Simulation summary

At the transition-state theory on ωB97M-V//r²SCAN+rVV10 with a CCSD(T) cluster correction level, the etch step (*Si)Si(OH)3 + H2O(g) → *SiH + Si(OH)4(g) (H2O breaking the last Si-Si back bond) on Si(111), with one H on each top Si atom (1.15 nm² cell) (remark: r2SCAN+rVV10 missed its lab check on barriers; the reference surface relaxed to a lower form) shows a base-10 logarithm of the forward rate per unoccupied site in s⁻¹, from the gas at 1 Torr, 25 °C of -17.2, a base-10 logarithm of the forward rate per unoccupied site in s⁻¹, from the gas at 1 Torr, 250 °C of -9.0, a base-10 logarithm of the forward rate per unoccupied site in s⁻¹, from the gas at 1 Torr, 600 °C of -4.6, a log10(k/s⁻¹) from the adsorbed state at 25 °C of -13.1, a log10(k/s⁻¹) from the adsorbed state at 250 °C of -2.3 and a log10(k/s⁻¹) from the adsorbed state at 600 °C of 3.5.